Computed values

Formula	Symmetry	Case	measured	Method	Result
Mg$_{3}$WN$_{4}$	C2/m	(001) in-plane biaxial strain of +0.5%	-	HSE06	lattice parameter a 8.959 angstrom; length of lattice vector b 7.158 angstrom; unit cell dimension c 6.049 angstrom; theoretical density 5.356 g/cm³; average nearest-neighbor distance ⟨d$_{NN}$⟩ 1.954 angstrom; minimum distance from W to its nearest neighbors 1.862 angstrom
Co$_{5}$Ni$_{2}$Si$_{2}$Ge$_{2}$	P3m1	ε_[11$\bar{2}$0] = +1%, uniaxial	-	PBEsol	lattice parameter a 3.841 angstrom; unit cell dimension c 9.708 angstrom; theoretical density 8.150 g/cm³; average nearest-neighbor distance ⟨d$_{NN}$⟩ 2.306 angstrom; minimum distance from Si to its nearest neighbors 2.230 angstrom; longest Si bond length in the first coordination shell 2.637 angstrom
BaIrPtO$_{6}$	P312	(0001) in-plane biaxial strain of +1%	-	HSE06	lattice parameter a 5.312 angstrom; unit cell dimension c 5.670 angstrom; theoretical density 7.438 g/cm³; average nearest-neighbor distance ⟨d$_{NN}$⟩ 2.031 angstrom; minimum distance from Pt to its nearest neighbors 2.005 angstrom; longest Pt bond length in the first coordination shell 2.005 angstrom
ZrTiSiGe	Pmmm	-	-	r2SCAN	lattice parameter a 3.820 angstrom; length of lattice vector b 3.824 angstrom; unit cell dimension c 4.680 angstrom; theoretical density 5.823 g/cm³; average nearest-neighbor distance ⟨d$_{NN}$⟩ 2.703 angstrom
HfSTe	P3m1	-	-	r2SCAN+D3(BJ)	lattice parameter a 3.791 angstrom; unit cell dimension c 19.08 angstrom; theoretical density 7.093 g/cm³; average nearest-neighbor distance ⟨d$_{NN}$⟩ 2.650 angstrom
Ca$_{3}$Au$_{2}$Zn$_{2}$Sb$_{4}$	P$\bar{3}$m1	(0001) in-plane biaxial strain of -1.2%	-	r2SCAN	lattice parameter a 4.533 angstrom; unit cell dimension c 15.71 angstrom; theoretical density 6.722 g/cm³; average nearest-neighbor distance ⟨d$_{NN}$⟩ 2.830 angstrom; minimum distance from Sb to its nearest neighbors 2.639 angstrom; longest Sb bond length in the first coordination shell 2.781 angstrom
hexagonal tungsten monocarbide	-	(11$\bar{2}$0) in-plane biaxial strain of -0.75%	unstrained WC (hexagonal, P-6m2): a = 2.92, c = 2.85 Å, density 15630 kg/m³	r2SCAN	lattice parameter a 2.899 angstrom; unit cell dimension c 2.815 angstrom; theoretical density 15.77 g/cm³; average nearest-neighbor distance ⟨d$_{NN}$⟩ 2.186 angstrom; minimum distance from W to its nearest neighbors 2.186 angstrom; longest W bond length in the first coordination shell 2.193 angstrom
C$_{10}$H$_{15}$N$_{3}$O$_{8}$	P1	-	-	HSE06+D3	lattice parameter a 5.265 angstrom; length of lattice vector b 7.641 angstrom; unit cell dimension c 8.361 angstrom; theoretical density 1.655 g/cm³; average nearest-neighbor distance ⟨d$_{NN}$⟩ 1.103 angstrom